DFT results

Q: What does HISS give for monoclinic Rb2Se5V (001) (#5) (14.8 Å thin film) (remark: not the ground state; doubtful: this k-mesh is coarse for a metal)?
A: The IP is 4.8 eV.

Task: estimate the PET-OMat-S+D3(BJ) (machine-learned potential) result for CaCu2GeS4 (I-42m).
Answer: formation enthalpy -0.8 eV atom⁻¹

Task: estimate the OFR2 result for orthorhombic BiCa5Si2 (#69).
Answer: near-Fermi-level density of states (DOS, window half-width ≈ 0.4 eV) 0.311 states/eV per atom

Q: What does LDA give for trigonal Cd2MgSTe2 (#156)?
A: The calculated smallest direct gap is 0.430 eV.

Task: estimate the HSE result for tetragonal Bi2Cs2MgSr (#115).
Answer: atomic volume 44 A^3/atom

Q: What does HSE give for a neutral N interstitial in HfZrAsP (R3m) (28-atom cell)?
A: The near-Fermi-level density of states (DOS, window half-width ≈ 0.4 eV) is 0.157 states/eV per atom.

Task: estimate the GGA-PBEsol result for the (110) surface of CaY2Se4 (Imma) (11.6 Å film).
Answer: electron affinity 3.8 eV

Task: estimate the HSE result for Se substituting for Bi in SrZnBiF (P4/nmm) (1 in 8) (remark: doubtful: it includes the strain energy of another functional's geometry).
Answer: substitution energy -0.7 eV

Task: estimate the PBEsol+DMFT result for CsCl-type AlRh.
Answer: largest screened d-shell local moment in the paramagnetic phase 0.038 Bohr magnetons and largest equal-time local magnetic moment of any d shell 1.120 Bohr magnetons

Task: estimate the LDA result for tetragonal Co2SnZr2 (#127) (remark: doubtful: it includes the strain energy of another functional's geometry).
Answer: formation enthalpy -0.5 eV atom⁻¹

Q: What does GGA-PBEsol give for tetragonal Pd3TiZn2 (110) (#123) (8.1 Å thin film)?
A: The calculated E_g is 0.0 eV.

Task: estimate the optPBE-vdW result for the (110) surface of V3C (Cmcm) (8.4 Å film).
Answer: near-Fermi-level density of states (DOS, window half-width ≈ 0.2 eV) 0.795 states/eV per atom

Q: What does rev-vdW-DF2 give for a two-dimensional crystal of STeW?
A: The IP is 5.0 eV.

Q: What does r²SCAN give for a neutral iridium antisite on the calcium site (IrCa) in tetragonal CaIr4Si2 (#136) (periodic cell with 28 atoms)?
A: The near-Fermi-level density of states (DOS, window half-width ≈ 0.4 eV) is 0.654 states/eV per atom.

Q: What does LDA give for copper-site zinc (ZnCu) in θ-CuGa2 (#123) (1/8 substitution) (remark: doubtful: it includes the strain energy of another functional's geometry)?
A: The substitution energy is 0.5 eV.

Task: estimate the HSE result for monoclinic ordered Mg0.25Cd0.25Zn0.5Se (#8).
Answer: unit cell dimension a 7.180 Å, lattice parameter b 4.145 Å, c-axis length 13.83 Å, crystal density 4.779 g/cm³, mean nearest-neighbour (NN) spacing 2.505 Å and average nearest-neighbor distance around Se (CN = 4) 2.545 Å

Task: estimate the HISS result for half-Heusler GaLiSi (110) (16.4 Å thin film) (remark: doubtful: it includes the strain energy of another functional's geometry).
Answer: specific surface energy 1.0 J/m^2

Task: estimate the HSE result for sulfur-site iodine (IS) (site 2 of 2) in a sheet of ordered W0.75Mo0.25STe (1/12 substitution) (remark: doubtful).
Answer: electron affinity 3.9 eV

Q: What does HSE give for germanium-site tin (SnGe) in scheelite GeO4Zr (1/4 substitution)?
A: The substitution energy is 0.9 eV.

Task: estimate the HSE result for tetragonal In5IrRh4 (#123).
Answer: calculated E_g 0.0 eV

Task: estimate the GGA-PBEsol result for monoclinic Fe3Ir8 (100) (#12) (4.1 Å thin film).
Answer: mean nearest-neighbour (NN) spacing 2.477 Å, slab thickness between the outermost nuclei 3.310 Å and minimum distance between any two atoms 2.434 Å

Q: What does r²SCAN give for C substituting for N (next to 2 Ga and 2 In) in InGa3N4 (Pmm2) (1 in 16)?
A: The unit cell dimension a is 3.235 Å, the lattice parameter b is 6.593 Å, the c-axis length is 4.652 Å, the average distance from the dopant site to its 4 nearest neighbors is 2.077 Å and the relative variation of the volume per atom is 0.609 %.

Q: What does GGA-PBEsol give for a (001)-oriented slab of NiSi (roughly 8 Å in thickness, outermost Ni sites occupied by Pt)?
A: The work function is 4.8 eV.

Q: What does HSEsol give for monoclinic AgSSeY (#4)?
A: The calculated max. energy gap near E_F is 1.853 eV and the calculated HOMO-LUMO energy gap ΔE_HL is 1.853 eV.